Crystal & Space group & System & Theory & Result \\
\hline
NdRhSi3 & I4mm & - & PBEsol+SOC & DOS within ~0.2 eV of EF 1.095 states/eV per atom; highest spin magnetic moment among all atomic sites 2.947 μ_B; maximum absolute local orbital moment 2.015 μ_B \\
tetragonal VW2Cr3(101) & P4/mmm & 11.2 Å film & PBEsol & DOS within ~0.2 eV of EF 0.805 states/eV per atom \\